First-principles data

orthorhombic potassium tetrafluoroiodate(III) (Fmmm, #69), S-on-I substitution (SI), 1 of 4 replaced by DFT-r2SCAN -> lattice parameter a 8.894 Å, b 8.854 Å, cell parameter along the c axis 11.15 Å, average distance from the dopant site to its 4 nearest neighbors 1.782 Å, volumetric strain based on volume per atom -2.718 %
calcite-type nickelous carbonate, Li-on-Ni substitution (LiNi), 1 of 8 replaced by DFT-PBE -> lattice parameter a 4.623 Å, cell parameter along the c axis 14.91 Å, average distance from the dopant site to its 6 nearest neighbors 2.162 Å, volumetric strain based on volume per atom -0.334 %
PtPdGeSi (Pmn21) by DFT-PBEsol -> lattice parameter a 3.568 Å, b 5.698 Å, cell parameter along the c axis 6.054 Å, volumetric mass density 10.86 g/cm^3, average nearest-neighbor distance ⟨dNN⟩ 2.450 Å, separation of the closest pair of atoms 2.418 Å
monoclinic Ge3Si5 (Pm, #6) by DFT-PBE -> lattice parameter a 6.820 Å, b 3.950 Å, cell parameter along the c axis 6.826 Å